Calculated properties

compound & space group & case & functional & computed electronic band gap [eV] \\
\hline
SnGeSeTe & - & sheet, -0.8% uniaxial strain in its plane, at right angles to a shortest lattice vector & DFT-LDA & 0.7 \\
YAl$_{3}$O$_{6}$ & R3, no. 146 & uniaxial [0001] strain of -2.4% & DFT-LDA & 5.0 \\